With r2SCAN+rVV10, we obtain for the reaction Si-C + CH3OH → Si-OCH3 + H-C of one molecule with one Si-C bond in hydrogenated amorphous silicon carbonitride (SiCN:H) with 39% H (modelled as Si36N22C28H54) (at one 1.89 Å bond picked as typical, with the attacked Si bonded to 3 N and 1 C, and the leaving C to 2 H and 2 Si at angles of 107°, 110° and 115° to the bond) (remark: this method missed its lab check on reaction energies; the glass is a bond-switching model) a ΔG_rxn (25 °C, each gas at 1 bar) of 0.95 eV, a ΔG_rxn (400 °C, each gas at 1 bar) of 1.68 eV and a ΔG_rxn (900 °C, each gas at 1 bar) of 2.61 eV.
Calculations on a Zn atom (bonded to 4 O; 3.59 Å from the defect) at an O vacancy holding one H (charge +1; as H on metal; the missing O was bonded to 1 In, 1 Ga and 1 Zn; nearest metals In at 2.1 Å, Zn at 2.4 Å, Ga at 3.3 Å, In at 3.5 Å and Zn at 3.7 Å) in low-density a-InGaZnO4 model with ρ = 5.24 g·cm⁻³ with LAK on r2SCAN geometries (remark: such values missed their lab check; a learned potential made the glass; includes a lasting rearrangement of the glass) yield a QCC C_Q for Zn-67 of -31.3 MHz.
Calculations on the initial uptake of MoCl5 after the inhibitor pyridine (100 Pa; a layer with a one-molecule gap in each cell wherever it stays) on adsorbate-free Mo(110) against non-crystalline Si3N4 with 4.3 NH2 and 4.3 NH per square nanometre (under 10 Pa of precursor) with transition-state theory on rev-vdW-DF2//r2SCAN+rVV10 (no better than guessing on published processes) (remark: this method missed its lab check on sticking probabilities; first steps on ideal surfaces, not a film's selectivity; one patch of a glass that a learned potential made; the slab has a lower form; this approach missed its lab check on selectivity; uptake on Mo(110) may be too high; uptake on Si3N4 may be too high) yield a log10 of the Mo(110)/Si3N4 uptake rate ratio at 250 °C of 0.0 and a log10 of the Mo(110)/Si3N4 uptake rate ratio at 400 °C of 0.4.
With r2SCAN-D4/SMD//B3LYP-D4, we obtain for F⁻-mediated splitting of SiF3-OSi(OH)3 (SiO2 model cluster) at its Si–O bond under aqueous conditions (3 extra explicit H2O, [etchant] = 1 M, associative pathway) (remark: this method missed its lab check; no saddle was found, so a constrained structure stands in for it; in ωB97M-V/SMD it lies below a neighboring minimum, so is no barrier from that side) a Gibbs free energy of the first transition state (Si-F bond formation) relative to the separated reactants at 25 °C of -1.7 kJ/mol.
Calculations on an interstitial H atom in quartz (SiO2) in #154 (charge -1, C1 symmetry, local vibrational mode: the 2nd highest of 3, a bend or wag of H across its bond to Si) with r2SCAN (remark: may lie within the host's longitudinal optical band) yield a mode kinetic energy fraction on the defect H of 0.75, a fraction of the mode's kinetic energy on a nearby O atom of 0.17 and an angle between the c axis and the displacement of the defect H atom of 26 degrees.
With rev-vdW-DF2, we obtain for Sn in place of one Al atom 2.1 Å below the Al/Ni-terminated NiAl(110) surface a perpendicular height of tin measured from the outermost atoms of the clean surface of -2.07 Å, an off-site displacement of Sn of 0.05 Å, a shortest Sn–Ni distance of 2.52 Å, a shortest Sn–Al distance of 2.93 Å, a Bader net atomic charge Q(Sn) of 0.17 e and a maximum relaxation distance of any host atom of 0.16 Å.
Calculations on an O-vacancy center near the dielectric/semiconductor interface of HfO2/SiO2/s-Si0.75Ge0.25(001) (strained to Si) (0.3 Å into the Si0.75Ge0.25 from interface 1, the upper (001) face of Si0.75Ge0.25 against SiO2, total charge 0, reaction: among the atoms of Si-Si + HCl, a step that breaks Si-Si and O-H and forms Si-H and Si-H) with HSE06 (remark: one path at one site in one model; a more direct path may be much lower; not checked against measurements) yield a saddle-point energy relative to the neutral site and HCl at infinite separation of 1.12 eV.
With r2SCAN, we obtain for F at the 52.2° Σ75 (3 -4 0)/(2 -11 10) asymmetric GB in bcc Mo (most stable arrangement found, 1.34 solute atoms per nm²) (remark: not checked against measurements) an E_seg relative to the most stable site in bulk Mo, averaged per solute atom (negative if bound) of -3.24 eV.